Simulation summary

Zr3Ni4Si3Ge (space group Imm2) (-1% biaxial strain in the (001) plane) was studied in r²SCAN, where its D(E) averaged from about 0.4 eV below to about 0.4 eV above EF equals 0.370 states/eV per atom, its elastic strain energy equals 3.217 meV atom⁻¹ and its ⟨σ∥⟩ (tension positive) equals -3.706 GPa.
Within rVV10, C18H12Br4 (space group P-1) (-1.2% equibiaxial strain in (001)) is found to have an elastic strain energy of 0.246 meV atom⁻¹ and a ⟨σ∥⟩ (tension positive) of -0.288 GPa.
Within PET-OMat-S (machine-learned potential), B2CoCr2 (space group Immm) (remark: without LO-TO splitting) is found to have a top zone-centre optical mode of 817 cm^-1.
Within N12, Co5Ru2 (space group C2/m) is found to have a magnetic moment of 0.3 μB per atom.
Within BEEF-vdW, AgAlGa2La (space group I-4m2) is found to have a volume per atom of 21 A^3/atom.
Within r²SCAN, AgCr6Se8 (space group R-3) is found to have a volume per atom of 18 A^3/atom.
Cr5NiTe8 (space group P2/m) (-1.5% equibiaxial strain in (001), other strain components zero) was studied in GGA-PBEsol, where its D(E) averaged from about 0.4 eV below to about 0.4 eV above EF equals 0.525 states/eV per atom, its spin polarization near the Fermi level equals 31.75 %, its maximum local spin moment equals 2.907 μ_B, its elastic strain energy equals 4.641 meV atom⁻¹ and its ⟨σ∥⟩ (tension positive) equals -2.209 GPa.
Within MACE-MPA-0 (machine-learned potential), InGaMgO4 (space group R3m) is found to have a ΔHf of -2.2 eV per atom.
Ti2FeIrCo2Al2 (space group P-4m2) was studied in r²SCAN (remark: doubtful), where its B0 equals 177 GPa.
Within MACE-MPA-0 (machine-learned potential), CrGeNi6 (space group P4/mmm) is found to have a volume per atom of 11 A^3/atom.
Ge2Pd2U (space group I4/mmm) was studied in BEEF-vdW, where its volume per atom equals 19 A^3/atom.
S6SeTeZn8 (space group Pm) was studied in SevenNet-0 (machine-learned potential), where its G_Hill equals 23.50 GPa, its VRH Young's modulus equals 62.49 GPa, its polycrystalline Poisson's ratio ν (Hill average) equals 0.330, its longitudinal wave speed cL in a polycrystal equals 4.579 km s⁻¹, its shear sound speed (polycrystalline) equals 2.308 km s⁻¹ and its θD from elastic constants equals 276.3 K.